Simulation summary

compound; symmetry; case; functional; remark; computed VBM–CBM gap [eV]
(100) tetragonal ScLiK2Cl6 surface; I4/m; 13.8 Å thick; HSE06; -; 4.94
NdCoGe2; Cmcm; (001) surface, 4.1 Å film; PBEsol; -; 0.00
monoclinic HfSSe; C2/m; nanosheet, 1 monolayer; HSE06+D3(BJ); -; 1.43
monoclinic Ga3In2N3As2; Cm; -; HSE06; -; 0.00
Ga2V6C; -; thin film exposing the (101) face, thickness t ≈ 9 Å (ordered-cell indices), W substitution at the outermost V sites; HSE06; -; 0.00
(100) orthorhombic CsO2Cl surface; Cmcm; 12.9 Å thick; PBEsol; -; 2.39
(101) tetragonal AgTi2 surface; I4/mmm; 14.1 Å thick; HISS; -; 0.00
(101) tetragonal Ag3Te2 surface; P-421m; 8.3 Å thick; PBEsol; -; 0.00
Li2AgI3; Cmc21; -; optB88-vdW; -; 3.15
(110) tetragonal Rh3Ti2Y surface; P4/mmm; 8.7 Å thick; r²SCAN; -; 0.00
(110) tetragonal Rh8Ti surface; I4/mmm; 17.1 Å thick; PBEsol; -; 0.00
tetragonal SnMgF6; P4/mmm; -; PBEsol; -; 0.00
monoclinic ordered Ta0.75Nb0.25NO; C2; -; HSE06; -; 2.42
(010) orthorhombic InHg2RbTe4 surface; I222; 8.8 Å thick; PBEsol; -; 1.86
orthorhombic NiFe3B4; Imm2; -; PBEsol; -; 0.00
tetragonal PbPt2Hf; P4/mmm; -; BEEF-vdW; -; 0.00
orthorhombic ordered Zn0.25Hg0.75S0.25Se0.25Te0.5; Fmm2; -; HSE06; -; 0.42
(111) cubic SnRh3 surface; Pm-3m; 6.8 Å thick; HSE06; -; 0.00
monoclinic BaNaBO3; C2/m; -; GW (G0W0@r²SCAN); -; 6.23
rhombohedral NiBaGe2; R-3m; -; HSEsol+SOC; -; 0.00
trigonal Zn4Pd2Pt3; P-3m1; -; r²SCAN; -; 0.00
Ti4MnRh3; P4/mmm; (110) surface, 4.2 Å film; r²SCAN+rVV10; -; 0.00
Ga6AlInAs7Sb; Cm; -; AM05; -; 0.21
trigonal In2Ag3AuNi6; P3m1; -; rev-vdW-DF2; -; 0.00
V3Ru2Fe2; R-3m; (0001) surface, 5.9 Å film; r²SCAN; doubtful; 0.00
(0001) hexagonal SnGa2Au2 surface; P63/mmc; 12.8 Å thick; HSE06; -; 0.00
tetragonal TlKCl4; I41/a; -; PBEsol; -; 2.32
monoclinic NbHf2VC4; C2/m; -; HSE06; -; 0.00
Sc8Se6TeS5; P2/m; -; HSE03; -; 1.65
(110) monoclinic AlAg2Mn2S6 surface; C2/m; 9.7 Å thick; HSEsol; doubtful; 0.54
(11-20) rhombohedral SrBaSbI surface; R3m; 9.8 Å thick; PBEsol; -; 1.02
monoclinic ordered Hf0.25Zr0.75Sb0.5P0.5; Cm; -; r²SCAN; -; 0.00